Computed values

Compound	System	Functional	Remark	Most stable defect charge state with the Fermi energy at the valence-band maximum of GaN [e]	q (EF at GaN CBM) [e]
interstitial H near the Si3N4/GaN interfaces on both polar faces	in GaN, 2.5 Å from interface 2 on its N face (000-1) facing Si3N4, relaxed with 1 N bond(s) at charge +1 and 2 Ga bond(s) at charge -1	TASK	one site in one model; shallow levels aren't counted	1	-1
oxygen vacancy near the Al2SiO5/GaN(0001) interface	1.1 Å into amorphous Al2SiO5 from interface 2 (N face, (000-1), of GaN against Al2SiO5), site bonded to 2 Al + 1 Si	r2SCAN	one site in one model; shallow levels aren't counted; a lower structure may be missing	2	0.00
near-interface Ga dangling bond (N3 backbonds) + NH2, SiO2 on polar GaN	at a depth of 0.6 Å in GaN, measured from interface 1 between its Ga face (0001) and SiO2	r2SCAN	one site in one model; shallow levels aren't counted; a lower structure may be missing; the passivant also bonds to other atoms; its depth differs with its charge	2	0.00
O vacancy with added N near the Al2O3/GaN(0001) interface	1.1 Å deep in a-Al2O3 on N-face GaN (000-1), interface 2	HSE06	one site in one model; shallow levels aren't counted	1	-1